DFT results

PBE predicts that hexagonal LiAgB<sub>2</sub> (P-6m2, #187) (at 6 GPa) has a volume per atom of 11.0 A^3/atom.